Formula, Space group, Method, Bulk modulus [GPa], experimental value
ZnCl2, P42/nmc, PBE+D3(BJ), 19, ZnCl2 (distorted CdI2 type): bulk modulus 45 GPa (high-pressure phase)
Mg5Cu2O7, C2/m, SevenNet-0 (machine-learned potential), 164, -
LiBiF4, R-3m, PBE+D3, 50, -
Ti3AlSi, Pm-3m, PBE, 93, -